Simulation summary

According to PBE+D3(BJ), WMoSe3S in P3m1 has a density of 7.934 g/cm³, a mean distance to the nearest neighbour of 2.491 Å, a lattice constant a of 3.247 Å, a lattice constant c of 12.58 Å, a mean distance from Se to its 3 nearest neighbours of 2.530 Å and a mean distance from S to its 3 nearest neighbours of 2.412 Å.

At the DFT-PBE level, ordered Sr0.5Ca0.5Br0.5Cl1.5 in R3m shows a density of 3.018 g/cm³, a mean distance to the nearest neighbour of 2.985 Å, a lattice constant a of 4.864 Å, a lattice constant c of 25.29 Å, a mean distance from Cl to its 4 nearest neighbours of 3.007 Å and a mean distance from Br to its 4 nearest neighbours of 3.113 Å.

According to DFT-r2SCAN, ordered Mg0.5Cd0.5B2H8 in Cmm2 has a density of 1.654 g/cm³, a mean distance to the nearest neighbour of 1.292 Å, a lattice constant a of 8.260 Å, a lattice constant b of 8.381 Å, a lattice constant c of 5.686 Å and a mean distance from Mg to its 12 nearest neighbours of 2.219 Å.

At the DFT-PBEsol level, ordered Sn0.5Ge0.5O2 in C2 shows a density of 3.796 g/cm³, a mean distance to the nearest neighbour of 1.835 Å, a lattice constant a of 9.143 Å, a lattice constant b of 5.312 Å, a lattice constant c of 9.201 Å and a β of the conventional cell of 91.42 °.

According to DFT-PBEsol, Y2Sc2InGa2N7 in Imm2 has a density of 6.213 g/cm³, a mean distance to the nearest neighbour of 2.198 Å, a lattice constant a of 3.199 Å, a lattice constant b of 4.669 Å, a lattice constant c of 22.19 Å and a mean distance from In to its 6 nearest neighbours of 2.322 Å.

At the DFT-r2SCAN level, In5AlAs4P2 in Pmm2 shows a density of 5.028 g/cm³, a mean distance to the nearest neighbour of 2.536 Å, a lattice constant a of 4.210 Å, a lattice constant b of 12.68 Å, a lattice constant c of 5.954 Å and a mean distance from P to its 4 nearest neighbours of 2.534 Å.

At the DFT-PBE level, MgZnCd4O6 in Cm shows a density of 5.800 g/cm³, a mean distance to the nearest neighbour of 2.085 Å, a lattice constant a of 12.90 Å, a lattice constant b of 3.501 Å, a lattice constant c of 8.302 Å and a β of the conventional cell of 104.0 °.

According to DFT-PBEsol, α-Ga2O3 has a density of 6.412 g/cm³, a mean distance to the nearest neighbour of 1.931 Å, a lattice constant a of 5.000 Å, a lattice constant c of 13.45 Å and a mean distance from Ga to its 6 nearest neighbours of 2.004 Å. Experimentally, it has a density of 6.44 g/cm³ (corundum, calculated from unit cell) and a = 4.98, c = 13.43 Å (α).

According to DFT-PBE, ordered Sn1.5Ge0.5HfN4 in Pm has a density of 6.482 g/cm³, a mean distance to the nearest neighbour of 1.996 Å, a lattice constant a of 8.696 Å, a lattice constant b of 3.423 Å, a lattice constant c of 8.781 Å and a β of the conventional cell of 118.4 °.

According to DFT-r2SCAN, Y2O3 in Pbcn has a density of 5.320 g/cm³, a mean distance to the nearest neighbour of 2.235 Å, a lattice constant a of 8.323 Å, a lattice constant b of 5.763 Å, a lattice constant c of 5.878 Å and a mean distance from Y to its 6 nearest neighbours of 2.296 Å. In the lab, Y2O3 (Ia-3) shows a density of 5.01 g/cm³ (theoretical density).

At the DFT-r2SCAN level, Pb3CdSeSTe2 in P1 shows a density of 7.700 g/cm³, a mean distance to the nearest neighbour of 3.026 Å, a lattice constant a of 7.596 Å, a lattice constant b of 7.597 Å, a lattice constant c of 14.47 Å and a mean distance from Se to its 6 nearest neighbours of 3.082 Å.

At the DFT-PBEsol level, ordered GeSe0.5S1.5 in P1 shows a density of 3.346 g/cm³, a mean distance to the nearest neighbour of 2.254 Å, a lattice constant a of 6.845 Å, a lattice constant b of 6.999 Å, a lattice constant c of 11.92 Å and a mean distance from Se to its 2 nearest neighbours of 2.369 Å.

According to DFT-PBE, ordered Na0.5Li0.5Ta0.5Nb0.5O3 in R3 has a density of 5.682 g/cm³, a mean distance to the nearest neighbour of 1.983 Å, a lattice constant a of 5.389 Å, a lattice constant c of 13.94 Å, a mean distance from Li to its 6 nearest neighbours of 2.239 Å and a mean distance from Na to its 6 nearest neighbours of 2.434 Å.

At the DFT-PBE level, bct In shows a density of 6.938 g/cm³ and a mean distance to the nearest neighbour of 3.360 Å. Experiment gives In (I4/mmm) a density of 7.31 g/cm³ (A6, 298 K).

According to DFT-PBEsol, InB3N4 in P-43m has a density of 5.284 g/cm³, a mean distance to the nearest neighbour of 1.705 Å, a lattice constant a of 3.998 Å, a mean distance from B to its 4 nearest neighbours of 1.667 Å and a mean distance from In to its 4 nearest neighbours of 1.966 Å.

According to DFT-r2SCAN, GeCSn14 in F-43m has a density of 5.720 g/cm³, a mean distance to the nearest neighbour of 2.615 Å, a lattice constant a of 12.66 Å, a mean distance from Ge to its 4 nearest neighbours of 2.663 Å and a mean distance from C to its 4 nearest neighbours of 2.356 Å.

According to DFT-PBEsol, GaSc3O6 in R3 has a density of 4.494 g/cm³, a mean distance to the nearest neighbour of 2.009 Å, a lattice constant a of 5.245 Å, a lattice constant c of 13.99 Å and a mean distance from Sc to its 6 nearest neighbours of 2.119 Å.

According to DFT-PBE, CsKBr2 in P4/mmm has a density of 3.599 g/cm³, a mean distance to the nearest neighbour of 3.677 Å, a mean distance from K to its 8 nearest neighbours of 3.677 Å and a mean distance from Cs to its 8 nearest neighbours of 3.677 Å.

At the DFT-PBE level, Zr3ScN4 in Pm-3m shows a density of 6.546 g/cm³, a mean distance to the nearest neighbour of 2.282 Å, a mean distance from Sc to its 6 nearest neighbours of 2.282 Å and a mean distance from Zr to its 6 nearest neighbours of 2.282 Å.

According to DFT-PBE, K2NaAlP2 in Ibam has a density of 2.042 g/cm³, a mean distance to the nearest neighbour of 2.799 Å, a lattice constant a of 6.660 Å, a lattice constant b of 14.70 Å, a lattice constant c of 6.316 Å and a mean distance from P to its 2 nearest neighbours of 2.454 Å. Experimentally, K2NaAlP2 (phase not stated) has a density of 2.1 g/cm³ (orthorhombic, X-ray density).

At the DFT-PBE level, K3Ag6NbP2S12 in I222 shows a density of 3.736 g/cm³, a mean distance to the nearest neighbour of 2.388 Å, a lattice constant a of 6.655 Å, a lattice constant b of 8.747 Å, a lattice constant c of 19.92 Å and a mean distance from P to its 4 nearest neighbours of 2.072 Å.

According to DFT-r2SCAN, Zr3C in P6_322 has a density of 6.194 g/cm³, a mean distance to the nearest neighbour of 2.306 Å, a lattice constant a of 5.752 Å, a lattice constant c of 5.346 Å and a mean distance from C to its 6 nearest neighbours of 2.306 Å.

At the DFT-PBE level, ordered Ga0.5Al0.375In0.125N in R-3m shows a density of 6.260 g/cm³, a mean distance to the nearest neighbour of 2.106 Å, a lattice constant a of 6.042 Å, a lattice constant c of 14.77 Å, a mean distance from In to its 6 nearest neighbours of 2.202 Å and a mean distance from Al to its 6 nearest neighbours of 2.101 Å.

At the DFT-r2SCAN level, In4Ga2As5P in Cm shows a density of 5.348 g/cm³, a mean distance to the nearest neighbour of 2.498 Å, a lattice constant a of 7.260 Å, a lattice constant b of 12.57 Å, a lattice constant c of 7.260 Å and a β of the conventional cell of 109.8 °.